First-principles data

Task: estimate the hybrid DFT (HSE06) result for fluorite-type AmO2 ((001) in-plane biaxial strain of +2.25%, no out-of-plane cell relaxation) (remark: doubtful).
Answer: calculated electronic band gap 0.6 eV